Simulation summary

Compound; Symmetry; System; Theory; Remark; Result
wurtzite aluminum nitride; P63mc; C–Li defect pair (CN–LiAl); r²SCAN; C_N–Li_Al can rearrange into a lower defect; "lowest energy found relative to the nearest pair (charge -3, 3.08 Å apart) -0.64 eV; lowest energy found relative to the nearest pair (charge -3, 3.64 Å apart) -0.79 eV; lowest energy found relative to the nearest pair (charge -3, 4.37 Å apart) -0.85 eV"
wurtzite GaN; P63mc; C on N's site next to Si on Ga's site; r²SCAN; -; "lowest energy found relative to the nearest pair (charge 0, 3.23 Å apart) 0.40 eV; lowest energy found relative to the nearest pair (charge 0, 3.73 Å apart) 0.38 eV; lowest energy found relative to the nearest pair (charge 0, 3.74 Å apart) 0.36 eV; lowest energy found relative to the nearest pair (charge 0, 4.54 Å apart) 0.36 eV"
monoclinic zirconium oxide; -; F–Sr defect pair (FO–SrZr); r²SCAN; -; "lowest energy found relative to the nearest pair (charge -1, 3.61 Å apart) 0.48 eV; lowest energy found relative to the nearest pair (charge -1, 3.75 Å apart) 0.57 eV; lowest energy found relative to the nearest pair (charge -1, 3.96 Å apart) 0.52 eV; lowest energy found relative to the nearest pair (charge -1, 4.31 Å apart) 0.54 eV; lowest energy found relative to the nearest pair (charge -1, 4.57 Å apart) 0.54 eV; lowest energy found relative to the nearest pair (charge -1, 4.81 Å apart) 0.48 eV"
baddeleyite-type hafnium dioxide; -; Ca–Sr defect pair (CaHf–SrHf); r²SCAN; -; lowest energy found relative to the nearest pair (charge -4, 4.54 Å apart) -0.27 eV
3C-gallium(III) phosphide; -; Cd–Si defect pair (CdGa–SiGa); r²SCAN; -; lowest energy found relative to the nearest pair (charge 0, 5.45 Å apart) 0.15 eV
theta-aluminium oxide; C2/m; F–Hf defect pair (FO–HfAl); r²SCAN; -; "lowest energy found relative to the nearest pair (charge +2, 3.41 Å apart) -0.49 eV; lowest energy found relative to the nearest pair (charge +2, 3.58 Å apart) -0.51 eV; lowest energy found relative to the nearest pair (charge +2, 4.2 Å apart) -0.49 eV"
zincblende gallium(III) arsenide; -; N–S defect pair (NAs–SAs); r²SCAN; -; lowest energy found relative to the nearest pair (charge +1, 5.67 Å apart) -0.04 eV
diamond-cubic Ge; Fd-3m; Ga on Ge's site next to P on Ge's site; r²SCAN; -; "lowest energy found relative to the nearest pair (charge 0, 4.01 Å apart) 0.30 eV; lowest energy found relative to the nearest pair (charge 0, 4.71 Å apart) 0.37 eV; lowest energy found relative to the nearest pair (charge 0, 5.68 Å apart) 0.39 eV"